Relaxed structures from a DFT study of a Ga vacancy near the interface of Al2SiO5 on GaN(0001)

They can include metastable forms and reference structures, such as a clean host or a free molecule. Learned potentials proposed many of the starting structures, and made any amorphous part.

A periodic cell (Al60Ga149H8N150O152Si30, charge +2, net moment 1 μB), relaxed in HSE06:
549
Lattice="11.037 11.47 0 -11.92 11.47 0 0.5053 -0.5656 23.5528" pbc="T T T"
N -4.233 8.601 0.048
N -8.307 12.378 0.006
N 3.158 12.401 0.038
N 0.466 1.657 0.078
N -3.404 5.551 0.089
N -1.187 7.849 0.078
N 7.255 8.62 0.059
N 1.005 10.146 0.05
N -10.484 10.151 0.07
N -2.086 10.87 0.074
N 9.403 10.885 0.123
N 0.041 13.137 0.057
N 2.262 15.438 0.096
N -3.827 17.031 0.082
N -1.626 19.325 0.082
N 2.71 3.964 0.218
Ga 3.655 7.555 0.527
Ga -3.447 12.196 0.48
Ga 8.027 12.2 0.511
Ga -6.508 12.957 0.477
Ga 4.953 12.969 0.502
Ga -4.307 15.203 0.535
Ga -7.321 16.008 0.517
Ga 3.203 19.004 0.532
Ga 1.383 5.361 0.584
Ga -1.617 6.016 0.618
Ga -4.786 6.827 0.625
Ga -5.619 9.832 0.556
Ga 5.862 9.847 0.563
Ga -8.644 10.535 0.593
Ga 2.829 10.566 0.593
Ga -1.216 14.477 0.638
Ga 7.138 15.202 0.555
Ga 4.074 15.986 0.584
Ga 0.989 16.775 0.632
Ga -2.026 17.484 0.618
Ga -5.193 18.313 0.621
Ga -0.778 2.996 0.682
Ga 0.585 8.357 0.665
Ga -2.541 9.088 0.722
Ga -0.325 11.39 0.715
Ga -9.678 13.567 0.658
Ga 1.812 13.668 0.69
Ga 0.157 19.807 0.669
Ga -2.966 20.562 0.739
Ga -11.796 11.389 0.78
N -6.493 12.919 2.446
N -3.86 3.734 2.528
N -7.856 7.556 2.528
N 3.627 7.564 2.539
N -5.621 9.881 2.522
N 5.859 9.887 2.535
N -8.71 10.608 2.538
N -3.432 12.159 2.466
N 8.049 12.164 2.501
N 4.968 12.914 2.486
N -4.297 15.216 2.508
N -7.352 15.988 2.54
Ga 2.775 3.994 2.617
N 1.421 5.311 2.586
N -1.65 6.041 2.58
N -4.753 6.809 2.584
N 0.571 8.332 2.603
N -2.525 9.101 2.639
N 2.768 10.618 2.558
N -0.335 11.379 2.633
N -9.585 13.64 2.608
N 1.862 13.662 2.616
N -1.214 14.453 2.586
N 4.08 15.963 2.556
N 0.995 16.768 2.585
N -2.081 17.519 2.577
N -5.176 18.294 2.587
N 0.129 19.815 2.602
N -0.739 2.964 2.658
N -11.781 11.441 2.72
N -2.948 20.597 2.659
Ga 4.97 6.313 3.146
Ga -6.051 14.677 3.125
Ga -2.553 2.465 3.189
Ga -0.348 4.771 3.208
Ga -3.441 5.526 3.18
Ga -6.533 6.286 3.169
Ga 1.9 7.076 3.223
Ga -1.205 7.824 3.23
Ga -4.321 8.593 3.201
Ga 7.179 8.615 3.2
Ga -7.389 9.333 3.174
Ga 4.093 9.352 3.175
Ga 1.014 10.126 3.232
Ga -2.119 10.9 3.219
Ga -5.186 11.653 3.162
Ga 6.287 11.663 3.176
Ga -8.217 12.362 3.238
Ga 3.213 12.399 3.196
Ga 0.099 13.173 3.245
Ga -2.987 13.931 3.157
Ga 5.399 14.697 3.164
Ga 2.317 15.468 3.193
Ga -0.764 16.239 3.211
Ga -3.853 16.999 3.173
Ga 1.453 18.535 3.233
Ga -1.63 19.295 3.24
Ga -10.446 10.12 3.253
Ga 9.381 10.923 3.255
Ga 0.631 1.747 3.362
N -2.542 2.461 5.149
N -3.451 5.518 5.14
N -6.534 6.272 5.129
N 4.946 6.294 5.119
N -7.391 9.303 5.131
N 4.074 9.338 5.145
N -5.153 11.646 5.12
N 6.291 11.651 5.141
N -8.177 12.295 5.096
N -2.972 13.923 5.117
N -6.057 14.684 5.09
N 5.394 14.69 5.124
N -3.869 16.995 5.137
N -0.376 4.763 5.159
N 1.879 7.033 5.178
N -1.207 7.828 5.181
N -4.315 8.586 5.154
N 7.175 8.617 5.157
N -10.479 10.119 5.196
N 1.001 10.119 5.182
N -2.094 10.886 5.166
N 9.42 10.937 5.204
N 3.197 12.394 5.157
N 0.107 13.161 5.192
N 2.303 15.452 5.153
N -0.775 16.228 5.157
N 1.426 18.525 5.178
N -1.648 19.305 5.186
N 0.714 1.814 5.472
Ga -6.548 12.884 5.737
Ga -3.898 3.734 5.776
Ga -1.73 6.068 5.785
Ga -4.792 6.804 5.766
Ga 6.759 6.836 5.762
Ga -7.834 7.551 5.792
Ga 3.647 7.575 5.813
Ga 0.536 8.377 5.834
Ga -2.563 9.109 5.793
Ga 8.953 9.122 5.802
Ga -5.653 9.868 5.764
Ga 5.831 9.873 5.793
Ga -8.69 10.63 5.772
Ga 2.763 10.622 5.824
Ga -0.341 11.385 5.83
Ga -3.421 12.15 5.788
Ga 8.046 12.158 5.818
Ga 4.952 12.922 5.784
Ga 1.876 13.676 5.811
Ga -1.215 14.445 5.783
Ga -4.26 15.19 5.754
Ga 4.066 15.971 5.772
Ga 0.993 16.737 5.792
Ga -2.089 17.51 5.775
Ga 0.126 19.808 5.83
Ga 0.164 -0.102 5.906
Ga -0.842 3.012 5.855
Ga 1.187 5.442 5.908
Ga -7.073 16.044 5.852
N 1.785 2.527 6.118
N 2.057 2.242 7.493
N -3.911 3.737 7.725
N 4.459 4.492 7.689
N -1.673 6.045 7.721
N -4.794 6.8 7.715
N 6.677 6.782 7.706
N -7.85 7.558 7.739
N 3.626 7.558 7.745
N -2.564 9.097 7.745
N -5.672 9.871 7.724
N 5.808 9.862 7.743
N -3.442 12.159 7.738
N -6.57 12.939 7.693
N 4.925 12.928 7.731
N -1.238 14.444 7.732
N -4.342 15.198 7.703
N 4.043 15.98 7.725
N 0.979 16.739 7.738
N -2.106 17.502 7.715
N -0.861 2.996 7.776
N 1.386 5.294 7.758
N 0.553 8.358 7.778
N 8.906 9.081 7.751
N -8.765 10.597 7.752
N 2.735 10.611 7.787
N 11.085 11.343 7.84
N -0.366 11.373 7.793
N 8.032 12.152 7.762
N 1.852 13.67 7.779
N 0.108 19.818 7.781
Ga 2.688 3.987 8.317
Ga -3.462 5.537 8.318
Ga -5.227 11.661 8.326
Ga -8.319 12.372 8.268
Ga -3.88 16.996 8.304
Ga 0.391 1.669 8.409
Ga -0.396 4.76 8.407
Ga -6.554 6.279 8.402
Ga 4.923 6.292 8.414
Ga 1.876 7.09 8.418
Ga -1.228 7.833 8.371
Ga -4.347 8.584 8.352
Ga 7.133 8.573 8.363
Ga -7.426 9.324 8.408
Ga 4.056 9.335 8.435
Ga -2.146 10.871 8.423
Ga 6.249 11.661 8.356
Ga 3.183 12.393 8.416
Ga 0.07 13.167 8.393
Ga -2.994 13.938 8.372
Ga 8.424 13.942 8.408
Ga -6.105 14.687 8.361
Ga 5.349 14.718 8.371
Ga 2.294 15.472 8.393
Ga -0.779 16.225 8.356
Ga 1.434 18.519 8.387
Ga -1.661 19.285 8.365
Ga -10.503 10.116 8.482
Ga 0.975 10.147 8.481
Ga 9.305 10.844 8.451
N -3.426 5.546 10.239
N -5.243 11.7 10.25
N -3.868 17.01 10.223
N 0.465 1.692 10.343
N 2.704 3.984 10.279
N -0.342 4.754 10.327
N 4.913 6.245 10.349
N 1.874 7.047 10.328
N -1.189 7.812 10.301
N -4.36 8.57 10.29
N 7.114 8.556 10.295
N 6.243 11.69 10.275
N -8.335 12.41 10.26
N -2.992 13.96 10.328
N -6.13 14.738 10.287
N 5.349 14.735 10.315
N -0.771 16.22 10.302
N 1.433 18.52 10.316
N -1.636 19.277 10.299
N -2.566 2.486 10.357
N -7.435 9.303 10.362
N 4.048 9.29 10.382
N 9.276 10.847 10.421
N -2.193 10.86 10.399
N 3.178 12.381 10.383
N 0.044 13.161 10.353
N 2.279 15.472 10.36
N 4.477 17.729 10.359
N -10.527 10.166 10.482
N 0.958 10.168 10.488
Ga -2.107 17.502 10.849
Ga 2.251 2.195 10.86
Ga -3.913 3.799 10.874
Ga -1.679 6.049 10.872
Ga -4.784 6.782 10.892
Ga 6.701 6.766 10.887
Ga -5.662 9.884 10.887
Ga 5.823 9.877 10.905
Ga -6.563 12.935 10.892
Ga 4.94 12.937 10.948
Ga 1.826 13.674 10.89
Ga -4.34 15.26 10.851
Ga 0.119 19.783 10.944
Ga -0.818 3.003 10.997
Ga 4.466 4.492 11.019
Ga 1.407 5.291 10.953
Ga 0.558 8.324 10.956
Ga -2.598 9.023 10.997
Ga 8.882 9.001 11.009
Ga -0.459 11.41 11.048
Ga -3.512 12.184 10.953
Ga 7.965 12.175 10.984
Ga -1.237 14.473 10.977
Ga 4.033 15.978 11.049
Ga 0.971 16.767 10.96
Ga 3.619 7.52 11.117
Ga -8.693 10.604 11.067
Ga 2.795 10.592 11.121
Ga 11.016 11.393 11.051
Ga 3.171 18.994 11.104
H -2.482 8.641 12.476
H -2.941 20.091 12.489
O -5.486 10.328 12.598
O 6.008 10.338 12.61
O 2.214 2.081 12.713
O -3.927 3.831 12.717
O -1.701 5.67 12.704
O -4.639 6.412 12.674
O 1.775 13.557 12.748
O -4.379 15.294 12.693
O -2.146 17.13 12.687
O -5.085 17.873 12.667
O 0.494 19.649 12.745
O 1.167 5.442 12.846
O 0.956 8.172 12.756
O -8.207 10.536 12.836
O -3.607 12.552 12.817
O 7.887 12.555 12.843
O -6.504 13.291 12.754
O 4.999 13.291 12.804
O -0.41 0.381 12.892
O -0.386 3.156 12.88
O 4.116 4.162 12.882
O 3.547 7.055 12.88
O 3.286 10.437 12.883
O -0.857 11.852 12.894
O -0.829 14.627 12.877
O 3.699 15.63 12.917
O 0.725 16.922 12.857
O 3.099 18.554 12.881
Al -4.845 13.724 13.399
Al 6.653 13.732 13.429
Al 0.602 1.773 13.511
Al -0.358 4.829 13.495
Al -3.299 5.431 13.519
Al 0.156 13.247 13.518
Al -0.799 16.301 13.487
Al -3.741 16.892 13.502
Al -8.08 13.711 13.583
Al 3.405 13.708 13.608
Al 2.131 6.649 13.781
Al 1.702 18.111 13.791
Al -2.441 11.662 13.874
Al 9.048 11.653 13.891
O -3.346 10.091 13.993
O 8.135 10.089 14.01
Si -5.031 10.075 14.084
Si 6.45 10.072 14.097
Si 0.542 8.813 14.184
Si 0.102 20.283 14.177
Al -5.133 7.045 14.278
Al 6.349 7.04 14.272
Si 4.258 4.767 14.418
O -10.14 10.191 14.424
O 1.327 10.192 14.444
Si -8.622 10.819 14.354
Si 2.86 10.793 14.38
Si 3.832 16.228 14.447
O -0.996 8.874 14.453
O -1.433 20.358 14.468
O -3.361 7.033 14.618
O 5.938 8.643 14.615
O -5.537 8.65 14.62
O -8.494 12.387 14.645
O 2.999 12.361 14.643
O -3.801 18.499 14.606
O 5.545 5.593 14.807
Al -2.653 8.633 14.84
Al 8.831 8.626 14.846
O 5.116 17.066 14.829
O -2.701 4.477 14.874
O -3.156 15.946 14.867
O 2.938 5.509 15.085
O 1.144 7.532 15.073
O -5.441 11.19 15.143
O -4.841 13.885 15.069
O 6.678 13.87 15.099
O -7.839 14.726 15.106
O 3.649 14.717 15.137
O 2.51 16.98 15.099
O 0.705 19.003 15.069
O 0.779 1.72 15.179
O 6.036 11.179 15.162
O 0.328 13.185 15.189
O -0.278 5.246 15.265
O -0.728 16.718 15.26
O -2.225 12.243 15.445
O 9.283 12.226 15.464
O -7.923 10.298 15.805
O 3.552 10.282 15.837
Si -1.703 4.759 16.035
Si -2.154 16.23 16.024
Al 0.101 6.757 16.436
O -2.855 9.245 16.406
O 8.612 9.22 16.418
Al -0.339 18.227 16.434
Al 1.077 0.839 16.57
Al -6.303 11.098 16.63
Al 5.172 11.097 16.647
Al 0.645 12.305 16.575
Si -5.245 13.912 16.573
Si 6.242 13.906 16.593
Al -8.28 13.866 16.723
O -6.608 12.991 16.831
O 4.877 12.988 16.847
Al 3.2 13.875 16.755
O -1.813 14.844 16.848
O -1.366 3.383 16.874
O -10.702 10.59 16.867
O 0.786 10.589 16.885
O -2.222 17.586 16.949
O 1.763 3.511 16.962
Al 2.772 5.036 16.95
O -1.771 6.119 16.953
Al -2.424 12.835 17
Al 9.056 12.814 17.015
O 1.338 14.979 16.96
Al 2.342 16.513 16.969
O -5.317 15.355 17.235
O 6.165 15.354 17.241
O -9.219 12.456 17.295
O 2.265 12.455 17.305
O 1.471 6.183 17.413
O -0.304 8.161 17.393
Al -8.815 10.64 17.361
Al 2.665 10.64 17.389
O 1.029 17.655 17.417
O -0.749 19.63 17.392
O -4.138 13.091 17.526
O 7.35 13.085 17.546
Al 0.237 3.245 17.709
O 4.005 3.884 17.728
O 3.902 6.619 17.694
Al -0.204 14.716 17.682
O 3.456 18.073 17.702
O -4.762 6.769 17.759
O 6.716 6.781 17.753
Si -3.323 9.704 17.823
Si 8.152 9.695 17.832
O -4.935 10.135 17.76
O 6.544 10.134 17.771
O 3.568 15.354 17.755
O -0.168 1.392 17.879
O -0.608 12.864 17.868
Si 0.406 9.43 17.972
Si -0.033 20.902 17.959
Al -3.037 6.735 18.229
O -9.44 9.057 18.17
O 2.034 9.054 18.198
O -7.259 10.793 18.185
O 4.221 10.797 18.208
O -2.543 11.194 18.22
O 8.942 11.183 18.227
Al -3.478 18.207 18.228
Al 2.42 7.322 18.441
Al 1.977 18.797 18.447
Si -6.157 6.888 18.536
Si 5.323 6.902 18.529
Al -6.374 15.549 18.594
Al 5.117 15.545 18.609
O -3.02 8.446 18.807
O 8.456 8.445 18.825
O -0.593 15.576 19.138
O -0.139 4.082 19.189
Al -6.036 10.05 19.199
Al 5.452 10.063 19.218
O -0.223 10.203 19.206
Al -1.16 11.626 19.238
Al 10.323 11.618 19.248
O -0.647 21.676 19.202
O -2.618 5.314 19.273
O -6.513 8.297 19.281
O 4.975 8.302 19.298
O -3.073 16.788 19.272
Al -4.375 13.207 19.386
Al 7.107 13.201 19.401
O -2.306 2.545 19.48
O -2.749 14.022 19.453
O 5.374 5.583 19.556
O 4.934 17.046 19.565
Si -1.701 4.088 19.671
O -5.736 14.285 19.659
O 5.767 14.287 19.66
Si -2.139 15.567 19.65
O 2.087 6.923 20.042
O -4.812 11.559 19.973
O 6.667 11.552 19.979
O 1.634 18.445 20.055
O -0.779 0.905 20.905
O -1.215 12.376 20.89
O -6.123 10.019 21.064
O 5.358 10.031 21.086
O -1.344 3.82 21.305
O -2.076 7.296 21.317
O -3.435 9.836 21.339
O -10.159 11.107 21.33
O 1.323 11.095 21.313
O -4.239 13.467 21.336
O 0.991 14.045 21.32
O -1.77 15.292 21.279
O 1.888 16.205 21.322
O -2.517 18.775 21.323
O 1.437 2.574 21.373
O 2.335 4.732 21.402
O -5.12 7.487 21.352
O 6.367 7.504 21.36
O -8.551 9.041 21.401
O 2.925 9.008 21.381
O 8.05 9.86 21.364
O 7.232 13.442 21.365
O 4.179 14.099 21.433
Al -2.033 2.146 21.54
Al -5.811 5.869 21.511
Al 5.683 5.884 21.483
O 0.312 6.032 21.5
Si 2.425 6.372 21.505
O 4.062 6.68 21.525
Al -6.864 8.432 21.526
Al 4.623 8.439 21.523
O 0.243 8.647 21.469
Si -4.714 10.787 21.463
Si 6.765 10.805 21.485
Al -2.463 13.62 21.512
O -7.302 14.154 21.476
Si -5.655 14.422 21.499
Si 5.81 14.409 21.521
O -5.207 15.965 21.509
O 6.267 15.951 21.514
O -0.13 17.513 21.493
Si 1.972 17.836 21.501
O 3.61 18.15 21.513
O -0.21 20.136 21.48
Al 0.461 4.234 21.586
Al 0.036 15.711 21.587
Al -3.544 8.124 21.699
Al 7.946 8.145 21.705
Al 0.83 0.988 21.768
Si -9.957 9.6 21.844
Si 1.529 9.591 21.827
Al 0.407 12.464 21.75
Al 2.618 14.687 21.802
Al 3.053 3.217 21.872
Si -0.594 7.318 21.873
Si -1.033 18.796 21.878
H -7.855 11.792 22.541
H -2.942 4.995 22.623
H -1.573 10.222 22.61
H 3.614 11.841 22.572
H -3.355 16.483 22.616
H 9.945 10.243 22.659
N -4.726 11.124 23.236
N 6.75 11.132 23.265
N 2.325 6.553 23.386
N -2.432 13.403 23.416
N -5.565 14.157 23.411
N 5.885 14.162 23.431
N 1.879 18.001 23.38
N -1.99 1.936 23.451
N 0.204 4.169 23.541
N -6 5.713 23.535
N 5.499 5.741 23.534
N -6.832 8.735 23.492
N 4.644 8.751 23.502
N -0.217 15.648 23.524
